Calculated properties

Pm2GaSbO7 (space group Imma, orthorhombic) by r²SCAN => mean electron effective mass 0.37 m_e
Cs2LaTa6O3Br15 (space group P-31c, trigonal) by r²SCAN+rVV10 => mean electron effective mass 3.40 m_e
C3H7NO2S (space group P212121) by r²SCAN+rVV10 => mean electron effective mass 2.40 m_e
La2Se2S (space group Cmc21, orthorhombic) by r²SCAN+rVV10 => mean electron effective mass 0.48 m_e
C4H10O3S (space group P21/c, monoclinic) by r²SCAN+rVV10 => mean electron effective mass 1.80 m_e
Sr2PdHfO6 (space group P21/c, monoclinic) by r²SCAN => mean electron effective mass 0.54 m_e
LaPoF (space group P63/mmc, hexagonal) by r²SCAN => mean electron effective mass 0.36 m_e
Na3IrF6 (space group P21/c, monoclinic) by r²SCAN => mean electron effective mass 7.50 m_e
AgCoScCl6 (space group P-31c, trigonal) by r²SCAN+U => mean electron effective mass 44.00 m_e
KNbOBr2Cl2 (space group C2) by r²SCAN+rVV10 => mean electron effective mass 2.50 m_e
TlCaCrCl6 (space group P-31c, trigonal) by r²SCAN+U+rVV10 => mean electron effective mass 4.90 m_e
Sn2Sb2Te5 (space group P-3m1, trigonal) by r²SCAN+rVV10 => mean electron effective mass 0.17 m_e